- ordered In0.75Al0.25As in #121: B3LYP computed band gap 1.21 eV